At the HSE06 (partly with r²SCAN force constants) + T-matrix and Boltzmann transport level, W<sub>C</sub> in 4H-SiC [P6<sub>3</sub>mc, no. 186] (4H, 1×10²⁰ cm⁻³ of neutral W_C(h), relaxed off-center, W_i–V_C-like) (remark: the same calculation in r2SCAN missed its lab check; from a small supercell, whose images affect the defect strongly) shows an average phonon-defect scattering rate at 2 THz of 4.8 ns⁻¹, an average phonon-defect scattering rate at 3 THz of 64 ns⁻¹, an average phonon-defect scattering rate at 4 THz of 750 ns⁻¹, an average phonon-defect scattering rate at 6 THz of 150 ns⁻¹, an average phonon-defect scattering rate at 8 THz of 200 ns⁻¹ and an average phonon-defect scattering rate at 12 THz of 180 ns⁻¹.
At the PBEsol (partly with r²SCAN force constants) + T-matrix and Boltzmann transport level, Ni on Ga's site in beta-Ga2O3 [C2/m] (octahedral Ga site, charge -1, 2 unpaired electrons, no free-carrier scattering, 1e20 defects/cm³) (remark: the same calculation in r2SCAN missed its lab check on dopants that give free carriers; the defect's scattering is probably a little low; leaves out scattering by the defect's spin or reorientation) shows an average phonon-defect scattering rate at 1.5 THz of 0.27 ns⁻¹, an average phonon-defect scattering rate at 2 THz of 1.0 ns⁻¹, an average phonon-defect scattering rate at 3 THz of 5.5 ns⁻¹, an average phonon-defect scattering rate at 4 THz of 19 ns⁻¹ and an average phonon-defect scattering rate at 6 THz of 26 ns⁻¹.